Computed values

r²SCAN+rVV10 predicts that the etch step *Ga + *NH + HF(g) + NH3(g) → *Ga-F + *NH-H + NH3(g) (HF splitting its H-F bond over Ga and NH, with NH3 as the proton's relay) on (10-10) face of GaN with one F adsorbed on each topmost Ga site and one H on each topmost N site (supercell cross-section 0.99 nm²) (remark: the saddle covers only a later part of the step; charges from the smooth valence density) has a Bader charge on the reacting Ga in the TS of 1.84 e and a Bader charge on the reacting F in the TS of -0.77 e.